Crystal & Symmetry & System & Theory & Remark & Result \\
\hline
Ga7AlAs8 & F-43m & Ni on Al's site, an ordered alloy & HSE06 & spin-orbit coupling matters here, and is left out; less sure for a partly filled d or f shell; this method missed its lab check & (0/-) defect level above the top of the valence band 0.25 eV; (0/-) defect level below the bottom of the conduction band 1.23 eV \\
α-cristobalite SiO$_{2}$(101) slab carrying 4.9 OCH$_{3}$ per nm² of surface & - & C atom (in C2H6Al; bonded to 3 H and Al; one of 2 alike) of reacted AlMe3 (split into C2H6Al (on O) and C2H6 (with CH3 from the slab, with no bond to the surface)), coverage 0.61 per nm² & HSE06 ΔSCF on r2SCAN+rVV10 geometries & not checked against measurements; other products may be lower & ΔE$_{B}$(C 1s) relative to gaseous Me3Al (reference C bound to 3 H and Al) -1.84 eV \\
Si-N cleavage reaction in silicon nitride wet etching by aqueous OH⁻ (model cluster SiF$_{3}$-NHSiH$_{3}$) & - & no further explicit waters, etchant at 1 mol/L, associative path & ωB97M-V/C-PCM//B3LYP-D4 & this method missed its lab check; with so few waters the separated reactants lie too high, so the etchant seems too reactive & Gibbs free energy of association of the separated reactants into the reactant complex at 25 °C -75.1 kJ mol⁻¹; G$_{rel}$ of the Si–O bond-forming, H-transfer transition state TS1 (25 °C, zero at separated reactants) -10.6 kJ mol⁻¹; ΔG(separated reactants → intermediate adduct) at 25 °C -162.1 kJ mol⁻¹; ΔG$_{TS2}$ (Si-N breaking + H transfer, T = 25 °C, relative to the free reactants) -40.3 kJ mol⁻¹; ΔG of the product complex vs. separated reactants (25 °C) -131.3 kJ mol⁻¹ \\
the gas-phase ion-pair formation e⁻ + SeMe(NiPr2) → SeMe⁻ + NiPr2⁺ (rearranged) + e⁻ & - & - & ωB97M-V//ωB97X-D3(BJ) & not checked against measurements & thermochemical reaction threshold ΔE(0 K) 4.88 eV \\
GaAlAs2 (P-4m2) with Si on 12.5% of the Al sites (1.4×10²¹ cm⁻³) & - & ordered alloy, periodic array of neutral dopants, at the undoped r2SCAN lattice, no spin-orbit coupling & LAK on r2SCAN geometries & the same calculation in HSE06 missed its lab check & theoretical change in the gap between the host-like VBM and CBM on doping -0.026 eV \\
monoclinic ZrO2 & P21/c & Ca on Zr's site next to Ta on Zr's site, charge -2, spin 1/2, about C1 symmetry, nucleus: O with 1 Ta at 2.03 Å and 2 Zr at 2.08 to 2.14 Å, 2.03 Å from the atom with the most spin & HSE06 & - & smallest-magnitude principal value of the ¹⁷O hyperfine tensor -1.80 MHz; intermediate-magnitude principal value of the ¹⁷O hyperfine tensor 5.88 MHz; largest-magnitude principal value of the ¹⁷O hyperfine tensor 7.71 MHz; core contribution to the ¹⁷O Fermi contact term 0.42 MHz \\
cubic Y$_{2}$O$_{3}$ & - & Ti$_{\mathrm{Y}}$ center, charge +2, spin 1/2, on the Y site with 6 O at a mean 2.28 Å, about C1 symmetry & DD-PBE0 on HSE06 geometries & - & total net spin on oxygen atoms 1.04 electrons; total net spin on titanium atoms -0.02 electrons; total net spin on yttrium atoms -0.03 electrons \\
gaseous RuF6 & - & name: ruthenium hexafluoride & G0W0@ωB97X-D3(BJ)//ωB97X-D3(BJ) & not checked against measurements & binding energy of occupied level 7 counted down from the HOMO, degenerate levels counted once 17.1 eV; binding energy of occupied level 8 counted down from the HOMO, degenerate levels counted once 17.7 eV; binding energy of occupied level 9 counted down from the HOMO, degenerate levels counted once 18.5 eV; binding energy of occupied level 10 counted down from the HOMO, degenerate levels counted once 19.3 eV; binding energy of occupied level 11 counted down from the HOMO, degenerate levels counted once 19.8 eV; binding energy of occupied level 12 counted down from the HOMO, degenerate levels counted once 19.9 eV \\
hydrolysis of the Ge-H bond of GeH(SiH$_{3}$)$_{2}$-H (a cluster model of SiGe) by water assisted by NH$_{3}$ in aqueous solution & - & 3 further explicit waters, etchant at 1 mol/L, direct path with no adduct & B3LYP-D4/C-PCM & this method missed its lab check; ωB97M-V's barriers for Ge and SiGe are far above those from measured etch rates & increase in Gibbs energy at 25 °C across the pair of points setting the barrier in ωB97M-V 144.5 kJ mol⁻¹ \\
hydroxylated monoclinic HfO2(001), with 7.6 bridging OH per nm² & - & N atom (bonded to N and O) of intact adsorbed N2O, coverage 0.95 per nm² & r2SCAN+rVV10 & - & interatomic distance between bonded N atoms 1.12 Å; internuclear distance of the nitrogen-oxygen bond 1.19 Å; height relative to the topmost heavy atom of the surface before adsorption 1.9 Å \\
interstitial N near the interface of SiO2 on Si3N4 & - & 3.1 Å into the amorphous Si3N4 from interface 1, bonded to 1 N + 2 Si at charge +1, bonded to 3 Si at charge -3 & r2SCAN & one site in one model; the same calculation in HSE06 missed its lab check & effective correlation energy U for defect charge q = 0 0.66 eV; effective correlation energy U for defect charge q = -1 1.55 eV; effective correlation energy U for defect charge q = -2 0.09 eV \\
first intermediate in the aqueous cleavage of the Si-N bond of Si(NHSiH3)2(NH2)-NHSiH3 (a cluster model of silicon nitride) by F⁻ with NH4⁺ & - & 3 further explicit waters, etchant at 1 mol/L, its parts already together, associative path; at this point: adduct & ωB97M-V/SMD//B3LYP-D4 & - & Si–N(leaving group) Wiberg bond index 0.74; intrinsic atomic orbital (IAO) charge on the Si center 1.74 e; leaving N atom charge (IAO) -1.17 e; WBI of the newly formed Si–F bond 0.43 \\